DFT results

## SnZrBa₂O₆ [P4/mmm, #123], +3% uniaxial strain along [001]
GGA-PBEsol results
remark: without LO-TO splitting
highest Γ-point phonon frequency: 625 cm-1

## CdZnO2 [P3m1], +1.5% biaxial strain in the (0001) plane
GGA-PBE results
remark: without LO-TO splitting
highest Γ-point phonon frequency: 496 cm-1